First-principles data

Compound  Space group  System  Functional  Remark  Surface energy σ [J/m^2]
PuRu (110)  Pm-3m  4.7 Å thin film  mBEEF  doubtful: it includes the strain energy of another functional's geometry  1.03